Compound	Symmetry	Functional	G-modulus [GPa]	Young's modulus (Y) [GPa]
ErCuGe	P63mc	DFT-r2SCAN	63	157